CaO3SrV (space group P2/c, #13), 2 + 2 superlattice by DFT-PBEsol (remark: not the ground state) => ΔHf -2.4 eV atom⁻¹
Ti2Co4CuRh (space group P4/mmm), 1 + 1 superlattice by DFT-PBEsol => ΔHf -0.3 eV atom⁻¹
Ag2GeSTe2 (space group Cmc21, #36) by B3LYP => calculated bandgap 1.0 eV
Ba2ZrPbO6 (space group C2/m) by DFT (r2SCAN) => CBM effective mass 0.37 m_0
AlCdGaTi (space group Pmmm, #47), 3 + 3 superlattice by DFT (r2SCAN) => theoretical density 6.384 g/cm^3, average nearest-neighbor distance 2.846 angstrom, lattice parameter along the a axis 3.967 angstrom, lattice parameter b 4.098 angstrom, unit-cell parameter c 12.34 angstrom, average distance between Ga and its 12 nearest neighbours 2.873 angstrom
Co2ZrSi2 (space group I4/mmm) by PBEsol+DMFT => maximum long-time d-shell magnetic moment in the paramagnetic phase 0.127 μ_B, max. instantaneous d moment 1.355 μ_B, quasiparticle mass renormalization 1.235
FeIrTi2 (space group Fm-3m, #225) by PBEsol+SOC => magnetic moment per atom 0.2 μ_B/atom
AsSbSc2 (space group R-3m, #166) by DFT (r2SCAN) => lattice parameter along the a axis 3.997 angstrom, unit-cell parameter c 19.91 angstrom, theoretical density 5.185 g/cm^3, average nearest-neighbor distance 2.804 angstrom, average distance between Sb and its 6 nearest neighbours 2.924 angstrom
Pd2V (space group Immm, #71) by DFT (r2SCAN) => density of states within about 0.4 eV of the Fermi energy 0.797 states/eV per atom
AlCo2CuGaTi (space group Pmc21, #26), 2 + 2 superlattice by DFT-PBEsol => volume per atom 12 Å³ per atom
Zr2TaAu (space group P4/mmm) by hybrid DFT (HSE06) => density of states within about 0.4 eV of the Fermi energy 0.772 states/eV per atom
CdHgOTe (space group I212121, #24), 1 + 1 superlattice by DFT-PBEsol => power reflection coefficient at 589 nm 37.31 %, refractive index n (λ = 589 nm) 2.971, absorption index k at 589 nm 1.785, refractive index n (λ = 193 nm) 1.496, absorption index k at 193 nm 1.843